r²SCAN on r²SCAN+rVV10 geometries gives a vacuum-separated ZrO2 (011) slab containing 8 cation planes and constructed from the nonpolar orthorhombic structure (space group Pbcn) (planes indexed using lattice constants 5.0, 5.6, 5.2 Å, after adsorption of 3 H2O on each face of the 38 Å² cell) (remark: not checked against measurements; the Pbcn crystal isn't quite a minimum; sensitive to the arrangement of H) an absolute value of the vacuum-level discontinuity across the film of 0.53 eV.

LDA on r²SCAN+rVV10 geometries gives a free-standing HfO2 slab (parent phase: monoclinic P21/c, orientation: (001), cation layers: 6) (surface loading of 2 HCl for every 26 Å² of each face) (remark: not checked against measurements; sensitive to the arrangement of H) an absolute value of the vacuum-level discontinuity across the film of 0.00 eV.